First-principles data

non-crystalline In-Ga oxide of metal composition In:Ga = 1:2, O atom (neighbours Ga at 1.84 Å (which has 5 O), Ga at 1.85 Å (5 O), In at 2.17 Å (6 O)), defect-free, quenched sample 6, 1 eV broadening, energy scale calibrated to ZnO's measured peak by LAK with a full core hole on r²SCAN geometries (remark: not checked against measurements; a learned potential made the glass) -> O K-edge absorption cross section at the 1st of 3 peaks 0.95 Mb, O K-edge absorption cross section at the 2nd of 3 peaks 0.85 Mb, O K-edge absorption cross section at the 3rd of 3 peaks 0.81 Mb
3C-silicon carbide, Cr replacing Si, 3C polytype, charge 0, spin 1, about Td symmetry, nucleus: Si with 4 C at 1.89 Å, 5.34 Å from the atom with the most spin, mean of 12 alike by HSE06 (remark: the isotropic part lacks core polarization) -> isotropic ²⁹Si hyperfine parameter A$_{iso}$ -0.42 MHz, anisotropic ²⁹Si hyperfine constant b (A∥ = a + 2b) -0.09 MHz
zinc-blende ZnS, Re replacing Zn by G0W0@r²SCAN + r²SCAN relaxation energies (remark: spin-orbit coupling matters here, and is left out; less sure for a partly filled d or f shell; the host's gap may be too narrow; not converged with the cell's size; not checked against measurements) -> (+2/+1) charge transition level above the VBM 1.12 eV, (+1/0) charge transition level above the VBM 2.61 eV
amorphous In-Zn oxide (In:Zn = 2:1), In atom (with a share of the trapped electrons; neighbours O at 2.10, 2.10 and 2.34 Å; H at 2.39 Å; nearest metal In at 2.78 Å; 1.41 Å from the defect) at an O vacancy holding one H (charge -1; as H on metal; the missing O was bonded to 2 In and 1 Zn; nearest metals In at 1.4 Å, In at 2.0 Å, Zn at 3.1 Å, Zn at 3.2 Å and In at 3.7 Å) by LAK on r²SCAN geometries (remark: such values missed their lab check, which had only other elements; a learned potential made the glass; metals trap two of the electrons, and in HSE06 such forms are almost never as stable as charge +1; includes a lasting rearrangement of the glass) -> C_Q (e²qQ/h) of ¹¹⁵In 319 MHz, quadrupolar asymmetry parameter η$_{Q}$ 0.81
α-cristobalite SiO$_{2}$(101) with 4.9 Q3 silanols (single Si-OH) per nm², reaction O-VO(OiPr)2* + H → O-VO(OiPr)* + iPrOH (ligand's removal by a hydrogen atom; following O-H* + VO(OiPr)3 → O-VO(OiPr)2* + iPrOH; the grafted V is bonded to one O of the surface), 1.63 nm² cell by HSE06-D3(BJ)//r²SCAN+rVV10 (remark: not checked against measurements) -> adsorption energy before reaction (negative if bound) -0.02 eV, E$_{rxn}$ (separated products vs. separated reactants) -1.39 eV, energy of the adsorbed products relative to the separated reactants, before desorption -2.49 eV, desorption energy of the gas-phase product 1.10 eV
a single S adatom on Ag(111) by transition-state theory on r²SCAN+rVV10 (remark: this method missed its lab check on barriers) -> surface-diffusion hop rate per path, lowest-barrier direction, 25 °C 3.2e+09 s⁻¹, surface-diffusion hop rate per path, lowest-barrier direction, 100 °C 1.4e+10 s⁻¹, surface-diffusion hop rate per path, lowest-barrier direction, 250 °C 6.9e+10 s⁻¹, surface-diffusion hop rate per path, lowest-barrier direction, 400 °C 1.7e+11 s⁻¹
the aqueous equilibrium [In(C3H4N2)2(H2O)4]³⁺ + C3H4N2 ⇌ [In(C3H4N2)3(H2O)3]³⁺ + H2O, ligand, in any protonation state: imidazole by PBE0-D3(BJ)/SMD//B3LYP-D4 with 12 explicit outer waters (remark: the same calculation in ωB97M-V/SMD missed its lab check; the method's mean absolute error on like measurements is 3.3 log units) -> decadic logarithm of the complexation constant at 25 °C 2.5
(Ca, Hf) co-substituted perovskite BaTiO$_{3}$ (1 Ca on Ba sites and 1 Hf on Ti sites per 8 formula units), one quasi-random cell, stress-free, space group R3m, pseudocubic axes a ≤ b ≤ c by LDA (remark: the same calculation in r2SCAN+rVV10 missed its lab check; the cell is polar, so this may be a frozen ferroelectric's response) -> soft-mode frequency (E ∥ a) 54 cm^-1, soft-mode wavenumber along b 54 cm^-1, soft-mode wavenumber along c 54 cm^-1, relative contribution of the soft mode to the lattice dielectric constant along a 0.39, soft-mode fraction of the ionic dielectric constant along b 0.39, relative contribution of the soft mode to the lattice dielectric constant along c 0.39
amorphous In-Ga oxide (In:Ga = 2:1), O atom (bonded to 2 In and 1 Ga; 2.68 Å from the defect) at interstitial H (charge -1; as a hydroxyl; nearest metals Ga at 2.3 Å, Ga at 2.4 Å, In at 2.6 Å, In at 2.8 Å and Ga at 3.0 Å) by r²SCAN (remark: such values missed their lab check; a learned potential made the glass; it may ionize in a larger cell; metals trap two of the electrons, and in HSE06 such forms are almost never as stable as charge +1; includes a lasting rearrangement of the glass) -> ¹⁷O C_Q 5.34 MHz, quadrupolar asymmetry parameter η$_{Q}$ 0.13
GaN (P63mc) with Cl on 6.25% of the N sites (2.7×10²¹ cm⁻³), periodic array of neutral dopants, at the undoped r2SCAN lattice, no spin-orbit coupling by HSE06 on r²SCAN geometries (remark: not checked against measurements; the structure may be peculiar to so small a cell; one dopant per cell can't show mixed charge states) -> free carriers per dopant in the host bands 0.00
amorphous InGaZnO4 (cooled at 3 K/ps), O atom (bonded to 1 In, 2 Ga and 1 Zn; 2.59 Å from the defect) at an O vacancy holding one H (charge -1; as H on metal; the missing O was bonded to 2 Ga and 2 Zn; nearest metals Ga at 1.6 Å, Zn at 1.7 Å, Zn at 2.0 Å, Ga at 2.5 Å and Zn at 3.4 Å) by HSE06 on r²SCAN geometries (remark: such values missed their lab check; a learned potential made the glass; it may ionize in a larger cell; metals trap two of the electrons, and in HSE06 such forms are almost never as stable as charge +1) -> ¹⁷O C_Q -4.20 MHz
rhombohedral barium titanate (R3m), Er replacing Ti by HSE06 -> d$_{min}$(Er–O), q = +1 2.15 Å, Er dopant offset from the lattice site at q = +1 0.20 Å, d$_{min}$(Er–O), q = -1 2.17 Å, Er dopant offset from the lattice site at q = -1 0.13 Å
hydroxylated wurtzite ZnO(0001), with 5.6 bridging OH per nm², surface Zn atom (bonded to 4 O; 1.3 Å below the adsorbate-free surface's top heavy atom; one of 3 alike) beside intact adsorbed SiHCl3, coverage 0.92 per nm² by r²SCAN ΔSCF on r²SCAN+rVV10 geometries (remark: its lab check passed, but had no case like this; the slab has an unscreened polarization field; the slab's own field lowers the top's lines by roughly 0.2 eV against the substrate's; its calibration, in a metal, may not carry over; at best metastable, as a reacted form is lower; a bond of the surface opens) -> E$_{B}$(Zn 2p3/2) (adsorbate-free surface E$_{vac}$ = 0, calibrated to one experimental line) 1024.70 eV
the Σ9 (221)[1-10] symmetric tilt grain boundary in fcc Cu, pulled along its normal at 0 K with the lateral lattice held, 40-site bicrystal 2.5 Å across at its narrowest with boundaries 12 Å apart, 450 eV cutoff by r²SCAN (remark: not checked against measurements) -> last normal stress before it first gives way 13.2 GPa
the reaction cyclo[CH(O)CHCHCHCHCH]* → cyclo[CCHCH(O)CHCHCH]* + H* on W(110) by RPBE//rev-vdW-DF2 (remark: not checked against measurements) -> energy of reaction with all species adsorbed separately -0.48 eV
reaction H2* → 2 H* on Al-terminated θ-CuAl2(001) precovered with 21.9 H per nm², 1.46 nm² cell by harmonic transition-state theory on optB88-vdW//rev-vdW-DF2 (remark: the same calculation in rev-vdW-DF2 missed its lab check on clean surfaces' barriers; the surface itself rearranges; the layer rearranges into a higher form than its reference, and a lower one may exist) -> log10(k$_{rev}$/s⁻¹) at 300 °C, per site at unit coverages 5.7, log₁₀ of the reaction probability per gas-surface collision at 300 °C, without blocking by the layer -14.7
a-In–Ga–Zn–O with cation ratio In:Ga:Zn = 2:1:3, O atom (bonded to 2 In and 2 Zn; 2.66 Å from the defect) at an O vacancy holding two H (charge 0; as two H on metals; the missing O was bonded to 3 In and 1 Zn; nearest metals In at 2.0 Å, Zn at 2.3 Å, In at 2.5 Å, In at 2.5 Å and Zn at 2.6 Å) by LAK on r²SCAN geometries (remark: such values missed their lab check; a learned potential made the glass) -> ¹⁷O C_Q 1.24 MHz
interstitial H in amorphous In-Ga-Zn oxide (In:Ga:Zn = 3:1:2), 168-atom sample no. 2, Fermi level at the conduction band minimum, against ½H2 by HSE06 (remark: a learned potential made the glass; the activation energy is too high, to judge by measurements) -> formation plus migration energy for long-range diffusion, from the lowest-energy site, charge state +1 0.04 eV
free-standing (100) slab of polar orthorhombic (Pca21) Hf$_{0.5}$Zr$_{0.5}$O$_{2}$ with 6 cation layers, polar axis c, Hf and Zr in alternate planes, with 1 HCl taken up on each face per 26 Å² cell by r²SCAN on r²SCAN+rVV10 geometries (remark: not checked against measurements; the bare film is only metastable) -> E$_{ads}$ per HCl on the clean slab (negative if exothermic) -1.513 eV
gas-phase abstraction step [Ru(cymene)(chd)] + CH$_{3}$ → [Ru(cyclo[C(CH(CH$_{3}$)$_{2}$)CHCHC(CH$_{2}$)CHCH])(chd)] + CH$_{4}$, chd: 1,3-cyclohexadiene, cymene: p-cymene by ωB97X-D3(BJ) -> length of the reacting C–H bond in the first reactant 1.10 Å, MBO of the reacting C–H bond in reactant 1 0.96, Ru partial charge in the first reactant (Hirshfeld scheme) 0.32 e, first-reactant Hirshfeld net charge on the reacting C -0.11 e
iridium oxide (P4$_{2}$/mnm), Os diffusing by the vacancy mechanism, on Ir's site, paired with a vacancy of Ir by r²SCAN -> QTAIM charge of Os in the ground-state configuration 2.44 e, local magnetic moment on Os in the most stable configuration 0 μB, ΔV$_{rel}$ (ground state) -2.0 Å^3, minimum Os-O distance in the ground state 1.82 Å
uncovered (0001) face of cobalt, C atom (bonded to 2 H and 2 C; one of 2 alike) of intact adsorbed BuSH, coverage 1.19 per nm² by RPBE ΔSCF on r²SCAN+rVV10 geometries (remark: its lab check passed, but had no case like this; at best metastable, as a reacted form is lower; the hole is probably overscreened in this small cell) -> C 1s BE (vs. E$_{F}$, one-point calibration to experiment) 285.07 eV
N replacing O near the interface of an amorphous Al$_{2}$O$_{3}$ layer on amorphous In$_{3}$GaZn$_{2}$O$_{8}$, 0.1 Å into the amorphous In3GaZn2O8 from interface 1 by TASK (remark: one site in one model; shallow levels aren't counted; includes a wider rearrangement of the stack; a more oxidized form may be more stable; its depth differs with its charge) -> stable charge state at the a-In$_{3}$GaZn$_{2}$O$_{8}$ VBM 5 e, q at E$_{F}$ = E$_{CBM}$ of amorphous In$_{3}$GaZn$_{2}$O$_{8}$ -1 e
AlH2(EtCp) adsorbed on Al-terminated Ni2Al3(10-11) by rev-vdW-DF2 (remark: an adsorbate's ring lies on the surface, and has nearly left its metal) -> nearest-neighbor distance from adsorbate Al to surface Al 2.58 Å, shortest interfacial Al–Ni bond, adsorbate Al to surface Ni 2.70 Å, shortest interfacial C–Al bond, adsorbate C to surface Al 2.01 Å, shortest interfacial H–Al bond, adsorbate H to surface Al 1.78 Å, longest C–C bond in the adsorbed species 1.56 Å, Al–C bond distance in the adsorbate 1.97 Å